Simulation summary

At the r2SCAN level, strontium copper ruthenium fluoride (Sr7CuRu8F48) in P1 (remark: the magnetic order is undecided) shows a net spin moment of 0.1 Bohr magnetons per atom.